{"compound": "Mg2CdZnO4", "space_group": "R-3m, rhombohedral", "system": "neutral point defect V_Zn, 32-atom cell, chemical potentials of the pure elements", "method": "SevenNet-0 (machine-learned potential)", "E_f [eV]": 4.38}
{"compound": "Ti4ZnSnN2", "space_group": "P-6m2", "system": "neutral N vacancy, 32-atom cell, from the pure elements", "method": "MACE-MPA-0 (machine-learned potential)", "E_f [eV]": 4.24}